- a-SiO2 with 4.1 OH/nm², etch step (*O)3Si(OH) + HF(g) + H2O(g) → (*O)2SiF(OH) + *OH + H2O(g) (HF breaking the Si-O back bond, with H2O as the proton's relay), four-coordinate silicon site, initial bond distances to oxygen 1.59, 1.61, 1.64 and 1.65 Å, 1.45 nm² cell: HSE06-D3(BJ)//r2SCAN+rVV10 (remark: r2SCAN+rVV10 missed its lab check on barriers; one patch of a glass that a learned potential made; one site of one small amorphous model; the surface is metastable, as it has a lower form) activation energy from the adsorbed state 1.12 eV, transition-state energy vs. reactants at infinite separation -0.23 eV, reverse activation energy from the adsorbed products 1.54 eV
- Si(100) 2×1 with both atoms of every dimer bearing one Cl, etch step (*Ge)(*Si)SiCl2 + Cl(g) → (*Si)SiCl3 + *Ge• (Cl• breaking the Si-Ge back bond, from the Si side; once the site has reacted with 1 Cl2; Ge in place of one of the site's Si neighbours), A = 1.18 nm² per surface cell: HSE06-D3(BJ)//r2SCAN+rVV10 with a ωB97M-V cluster correction (remark: r2SCAN+rVV10 missed its lab check on barriers; includes the strain of a crowded layer; semilocal DFT tends to lower or remove radicals' barriers) activation energy from the adsorbed state 0.06 eV, barrier height for the reverse reaction 2.59 eV